Calculated properties

the reaction H2O* → OH* + H* on Ru(0001) precovered with 1.3 dmbd per nm², 1.59 nm² cell, dmbd: 2,3-dimethylbutadiene | optB88-vdW//rev-vdW-DF2 (remark: the same calculation in rev-vdW-DF2 missed its lab check on clean surfaces' barriers; the clean surface's cell may differ in width) | transition-state destabilization relative to the clean surface, both energies referenced to the gas (positive = less stable): -0.03 eV